First-principles data

According to PBE+D3(BJ), HfTe<sub>2</sub> (hafnium(IV) telluride) in #164 has a mean atomic volume of 28.5 Å³/atom.
At the DFT-PBE level, intermetallic TmFeGa<sub>4</sub> in Cmcm, orthorhombic shows a mean atomic volume of 17.1 Å³/atom.
According to PET-OMat-S (machine-learned potential), PtCoSi<sub>2</sub> in #6 has a mean atomic volume of 13.5 Å³/atom.
At the PET-MAD-S 1.6 (machine-learned potential) level, ZnCdK<sub>2</sub>Sb<sub>2</sub> in #187 shows a mean atomic volume of 32.8 Å³/atom.